Simulation summary

- C₃NH₅Br (space group P-1), nanosheet, 1L: HSE06+D3 calculated band gap 5.0 eV
- HfTiZr₆Pd₄ (space group I4mm): HSE06 calculated band gap 0.0 eV
- La₈Sb₃As₂S₃ (space group C2/m): LDA calculated band gap 0.0 eV
- FeAl₆Ge₂ (space group P-62m): HSE06 calculated band gap 0.0 eV
- Ag₄Zn₅(100) slab (space group I4/mmm), d_slab = 16.5 Å: HSE06 calculated band gap 0.0 eV
- Ca₂Ta₂O₇(110) slab (space group C2/m), d_slab = 5.4 Å: r2SCAN calculated band gap 4.5 eV
- Ac₄CoCl₅ (space group Immm): HSE12s calculated band gap 0.0 eV
- Ta₈Nb₃(110) slab (space group C2/m), d_slab = 8.9 Å: r2SCAN calculated band gap 0.0 eV
- Sn₂Se₃ (space group R-3m), nanosheet, 1L: HSE06+D3(BJ) calculated band gap 0.0 eV
- CaAs2 (space group Pnma), (010) surface, 3.8 Å film: mTASK calculated band gap 0.7 eV
- RhCo (space group P4/mmm), (110) surface, 9.2 Å film: PBEsol calculated band gap 0.0 eV
- triclinic RuP₄: WC calculated band gap 1.1 eV; vs expt.: band gap = 0.64 eV (h, triclinic, powder, 400 to 550 K, thermal gap, twice the resistivity activation energy, resistivity vs temperature)
- Sr2Mg3CdSb2Bi2 (space group Cm): GW (G0W0 from PBE) calculated band gap 1.1 eV
- SiS (space group Cmc2₁): rVV10 (remark: doubtful: the gap is so narrow that the bands may be crossed or inverted) calculated band gap 0.1 eV
- YZrPSe(11-20) slab (space group R3m), d_slab = 7.5 Å: r2SCAN calculated band gap 0.0 eV
- Mn₂FeGe(110) slab (space group F-43m), d_slab = 4.0 Å: HSE06 calculated band gap 0.0 eV